Compound; Symmetry; Method; Result
Ba3ScPu2O9; P3m1; r2SCAN+U; "valence band edge splitting ΔEv between spin channels 0.62 eV; energy separation between the spin-up and spin-down conduction band minima 0.35 eV"
LaAu2GaGe; P4/nmm, #129; r2SCAN meta-GGA; "Im ε_inter at ħω = 3 eV 12; Im ε_inter at ħω = 5 eV 7.5"